First-principles data

An O atom (bonded to 3 In and 1 Ga; 3.32 Å from the defect) at an O vacancy (charge +2; the missing O was bonded to 2 In and 1 Zn; nearest metals In at 2.2 Å, In at 2.4 Å, Zn at 2.6 Å, Zn at 3.7 Å and Zn at 3.7 Å) in amorphous InGaZnO4 of low density (5.53 g/cm³) was studied in r2SCAN (remark: not checked against measurements; a learned potential made the glass; without the cell's charged background, about 0.2 eV higher per unit of positive charge; with the core hole its sign may differ), where its initial-state ΔBE(O 1s) vs. the O mean in the defect-free film equals 0.38 eV and its initial-state contribution to the O 1s binding energy shift, referenced to the same atom with no defect present equals 0.15 eV.